First-principles data

surface reaction RuF5(ads) + Al(ads) → RuF4(ads) + AlF(ads) on Al/Ru-terminated RuAl(110)
functional: rev-vdW-DF2
Ru-F distance in the transition state (breaking bond): 2.32 Å
F-Al distance in the transition state (forming bond): 2.28 Å
magnitude of the transition state's imaginary frequency (rigid slab): 136 cm-1
net Bader charge on the adsorbate in the transition state: -1.28 e
zero-point correction to the forward barrier: -0.03 eV

step RuF5* + Al* → RuF4* + AlF* on Ru(0001) with a preadsorbed Al coverage of 13.8 nm⁻², in-plane cell area 1.02 nm²
functional: rev-vdW-DF2
remark: the barrier may be too high, as the path starts above the reactants' lowest state; further bonds break past the saddle
Ru-F distance in the transition state (breaking bond): 2.18 Å
F-Al distance in the transition state (forming bond): 2.77 Å
magnitude of the transition state's imaginary frequency (rigid slab): 54 cm-1
net Bader charge on the adsorbate in the transition state: -2.79 e
zero-point correction to the forward barrier: -0.03 eV